{"formula": "bare Ru(0001)", "case": "surface Ru atom (bonded to 9 Ru, and to N of the adsorbate; 0.1 Å above the adsorbate-free surface's top heavy atom; one of 2 alike) beside intact adsorbed Hf(NMe2)4, coverage 0.99 per nm²", "xc": "PBEsol ΔSCF on r²SCAN+rVV10 geometries", "remark": "its lab check passed, but had no case like this", "ruthenium 3d5/2 electron binding energy below the Fermi level after calibration against a single experimental peak [eV]": 279.81, "ΔBE(Ru 3d5/2) vs. the substrate peak [eV]": -0.18}